Computed values

r²SCAN+rVV10 run on C₁₃H₁₂ClCuN₉S (Cmc2₁) finished: electrons per atom (filled shells, Cu 3d) = 9.3, band centre from the valence band top (filled shells, Cu 3d) = -2.42 eV, electrons per atom (filled shells, C 2p) = 2.6, band centre from the valence band top (filled shells, C 2p) = -5.69 eV, electrons per atom (filled shells, N 2p) = 3.7, band centre from the valence band top (filled shells, N 2p) = -5.72 eV
r²SCAN+rVV10 run on Cs₅H₄Br (C2/m) finished: electron density of states mass = 2.1 m_e, effective density of conduction states at 300 K = 7.9e+19 per cm³, distance to the next conduction band = 0.23 eV, hole mass = 2.0 m_e, hole density of states mass = 4.6 m_e, effective density of valence states at 300 K = 2.5e+20 per cm³
r2SCAN meta-GGA run on YMgPd (P-62m) finished: colour CIELAB (L*) = 82, colour CIELAB (a*) = -4, colour CIELAB (b*) = 14, colour CIELAB (C*) = 15
r2SCAN meta-GGA run on Pt₅GeSb (P4/mmm) finished: mean Bader charge (Pt) = -0.35 e, mean Bader charge (Ge) = 0.78 e, mean Bader charge (Sb) = 0.99 e
r²SCAN+U run on EuMoF₆ (R-3) finished: site moments (Eu) = 6.10 μB, site moments (Mo) = 1.61 μB
r2SCAN meta-GGA run on SrRhGa₄ (Cmcm) finished: electrons per atom (filled shells, Rh 4d) = 8.4, band centre from the Fermi level (filled shells, Rh 4d) = -2.64 eV, electrons per atom (filled shells, Ga 4s) = 1.2, band centre from the Fermi level (filled shells, Ga 4s) = -5.99 eV, electrons per atom (filled shells, Ga 4p) = 2.1, band centre from the Fermi level (filled shells, Ga 4p) = -2.89 eV
r²SCAN+rVV10 run on Ba₃Pd₂As₄ (C2/m) finished: nearest neighbours (Pd–As) = 2.45 Å, nearest neighbours (Ba–Pd) = 3.38 Å, nearest neighbours (Ba–As) = 3.39 Å
r2SCAN meta-GGA run on SmRuSi (P4/nmm) finished: field gradient Vzz (Ru) = 5.71 ×10²¹ V/m², field gradient's asymmetry (Ru) = 0.00, quadrupole coupling size (Ru) = 63.5 MHz, highest NQR line (Ru) = 19.0 MHz, field gradient Vzz (Si) = 0.12 ×10²¹ V/m², field gradient's asymmetry (Si) = 0.00